Calculated properties

compound	symmetry	theory	remark	enthalpy of mixing ΔH_mix from the Pm-3m end members Co11Si5 and Co11Pb5 [meV per atom]
Pb3Co11Si2	#123	r2SCAN	doubtful: the cell and its end members may not have kept one structure	35.08
Co11Pb4Si	Pm-3m	r2SCAN	doubtful: the cell and its end members may not have kept one structure	63.83